First-principles data

Crystal  Symmetry  Theory  Result  expt.
AgHgPS3  Cc  PET-OMAD-S (machine-learned potential)  shear modulus (VRH average) 15.61 GPa; VRH-averaged elastic modulus E 41.02 GPa; ν_VRH 0.314; v_L (polycrystal) 3.164 km/s; shear sound speed (polycrystalline) 1.649 km/s; θ_D from elastic constants 199.1 K  -
L12 Ni3Pt  -  MACE-MPA-0 (machine-learned potential)  shear modulus (VRH average) 92.86 GPa; VRH-averaged elastic modulus E 243.2 GPa; C11 292.2 GPa; C12 172.9 GPa; C44 124.9 GPa; ν_VRH 0.309  -
Sn2GeSiO8  C2  MACE-MPA-0 (machine-learned potential)  shear modulus (VRH average) 18.40 GPa; VRH-averaged elastic modulus E 40.67 GPa  -
AlPO4  I-4  PBE+D3(BJ)  shear modulus (VRH average) 22.10 GPa; VRH-averaged elastic modulus E 50.03 GPa; C11 62.84 GPa; C12 -21.29 GPa; C13 18.17 GPa  AlPO4 (berlinite, P3121): shear modulus 33 GPa (298 K, isotropic average, constant electric field)